SnAuSb [P3m1, trigonal], neutral gold monovacancy (VAu), 27-atom supercell | TM | average DOS within approximately ±0.4 eV of the Fermi level: 0.533 states/eV per atom
Sn2GeSi [P-6m2], neutral Li interstitial, 32-atom cell, from the pure elements | PBEsol | defect formation enthalpy ΔHf: -0.26 eV